BaMg2Sb2 [P-3m1] by Boltzmann equation in r²SCAN+rVV10 => mean phonon thermal conductivity κph at room temperature calculated using r2SCAN with van der Waals corrections 7.46 W m-1 K-1
RbSrBi [Pnma] by Boltzmann equation in r²SCAN+rVV10 => mean phonon thermal conductivity κph at room temperature calculated using r2SCAN with van der Waals corrections 0.97 W m-1 K-1
KRbBr2 [#225], temperature: 300 by Boltzmann equation in r²SCAN+rVV10 => mean phonon thermal conductivity κph at room temperature calculated using r2SCAN with van der Waals corrections 1.02 W m-1 K-1
Cs3SbTe3 [R3m], temperature: 300 by Boltzmann equation in r²SCAN+rVV10 => mean phonon thermal conductivity κph at room temperature calculated using r2SCAN with van der Waals corrections 0.40 W m-1 K-1